formula  symmetry  method  result
Ba8Pt3Si43  R32  r²SCAN  cell volume per atom 20.7 Å³ per atom
BaPtCuGa5  Imm2  r²SCAN  real relative permittivity (n² − k²) at 633 nm -9.2; ε2 at 633 nm 25
Ru5Ga6  Immm  r²SCAN  intraband plasma frequency 4.25 eV; r.m.s. Fermi speed 3.96 ×10⁵ m/s; ρ0 × λ 12.5 ×10⁻¹⁶ Ω m²; minimum plasma energy ħω_p 3.63 eV; plasma frequency along the direction where it is highest 5.18 eV; ρλ product along the best axis 9.36 ×10⁻¹⁶ Ω m²
Li6MnFe2O6  C2/m  r2SCAN+U  net magnetization 0.20 μB per atom
Sc3AuN  C2/c  r²SCAN  electronic density of states at the Fermi level N(EF) 0.73 per eV per atom
PrCo2As2  I4/mmm  r²SCAN  L* 72; CIE a* 2; CIELAB b* 3; chroma (C*ab) 4
Ca6AsP2N  P2_1/c  r²SCAN  Vzz at the As nucleus 6.76 ×10²¹ V/m²; As-site field-gradient asymmetry parameter 0.67; magnitude of CQ(As) 50.8 MHz; max. NQR freq. (As) 27.2 MHz; Vzz at the P nucleus -1.65 ×10²¹ V/m²; P-site field-gradient asymmetry parameter 0.63
Lu3GaSe2  Immm  r²SCAN  dNN(Lu–Ga) 2.79 Å; dNN(Lu–Se) 2.84 Å
PdSnSb  F-43m  r²SCAN  mean Bader atomic volume of palladium 20.2 Å³; mean Bader atomic volume of tin 23.2 Å³; mean Bader atomic volume of antimony 26.7 Å³
MgNi2Cl6  C2/m  r2SCAN+U+rVV10  electron effective mass along b 2.5 m_0; electron effective mass along c 22 m_0
Ba3Ir4Sn16  I4/mmm  r²SCAN  mean Bader atomic volume of barium 29.7 Å³; mean Bader atomic volume of iridium 26.5 Å³; mean Bader atomic volume of tin 27.2 Å³
RaEu2F8  C2/m  r²SCAN  conduction-band density-of-states effective mass 35 m_0; electron effective density of states (Nc) at 300 K 5.2e+21 cm^-3; energy difference from the first conduction band to the next with the same spin 3.73 eV; hole density-of-states effective mass 35 m_0; effective density of states in the valence band at 300 K 5.2e+21 cm^-3; energy separation to the next valence band of the same spin 0.00 eV
HoMn6Sn6  P6/mmm  r²SCAN  average Ho Bader charge 1.49 e; average Mn Bader charge 0.26 e; average Sn Bader charge -0.51 e
La2FeCo  R3m  r2SCAN+rVV10  occupation n_5d per La atom 2.3; EF-referenced center of mass of the occupied La 5d partial DOS -1.62 eV; occupation n_4f per La atom 0.2; EF-referenced center of mass of the occupied La 4f partial DOS -1.40 eV; occupation n_3d per Fe atom 6.7; EF-referenced center of mass of the occupied Fe 3d partial DOS -2.38 eV
FrP15  P-1  r2SCAN+rVV10  cell volume per atom 25.2 Å³ per atom
VIr2Al8  Immm  r²SCAN  L* 73; CIE a* 3; CIELAB b* -2; chroma (C*ab) 3
C28H16Cd2N4O8  P-1  r2SCAN+SOC  valence-band spin splitting 0.00 meV; k-linear spin-splitting coefficient of the valence band 0.00 eV Å; conduction-band spin splitting Δc 0.00 meV; conduction-band spin-splitting constant α 0.00 eV Å
Ni2IrTe6  C2/m  r2SCAN+rVV10  occupation n_3d per Ni atom 8.8; EF-referenced center of mass of the occupied Ni 3d partial DOS -2.56 eV; occupation n_5d per Ir atom 8.1; EF-referenced center of mass of the occupied Ir 5d partial DOS -3.00 eV; occupation n_5s per Te atom 1.9; EF-referenced center of mass of the occupied Te 5s partial DOS -11.79 eV
LiSrYSe3  C2/m  r2SCAN+rVV10  E_hull 13 meV/atom; cohesive energy Ec 4.76 eV atom⁻¹; density ρ 4.61 g/cm3
ScHf4Rh5  P4/mmm  r²SCAN  unscreened plasma energy of the conduction electrons 6.03 eV; smallest eigenvalue of the unscreened plasma frequency tensor 5.97 eV; position of the lowest plasmon resonance 12.25 eV; plasmonic quality factor −ε1/ε2 at 633 nm 0.54; solar-weighted absorptance of an optically thick sample 40 %; light transmittance τv of a 10 nm layer 53 %
Cs5NaAs2  P6_3/mmc  r2SCAN+rVV10 shifted to the HSE06 gap  n(0) 2.62; ε_inf 6.89; refractive index at 589 nm 2.70; static electronic birefringence 0.131; birefringence Δn at 589 nm 0.011; direct absorption edge (α = 1 μm⁻¹) 0.92 eV
Tb4Sb3  I-43d  r2SCAN+rVV10  wavelength of the reflectance dip 580 nm; R at the reflectance dip 33 %
La4AuAl12  Im-3m  r²SCAN  Vzz at the La nucleus 7.51 ×10²¹ V/m²; La-site field-gradient asymmetry parameter 0.00; magnitude of CQ(La) 37.4 MHz; max. NQR freq. (La) 8.02 MHz; Vzz at the Au nucleus 0.00 ×10²¹ V/m²
Cs6BrF5  C2/m  r2SCAN+rVV10  energy offset between the first and second valence bands 0.01 eV